DFT results

ZnTe (F-43m) with In on 6.25% of the Zn sites (1.1×10²¹ cm⁻³), periodic array of neutral dopants, at the undoped r2SCAN+rVV10 lattice, site symmetry -43m | r2SCAN (remark: not checked against measurements) | mean nearest-neighbor distance of In: 2.898 Å | displacement of In from the lattice site: 0.00 Å | magnetic moment per dopant: 0.92 μB | mean nearest-neighbor distance of the replaced atom in the undoped host: 2.633 Å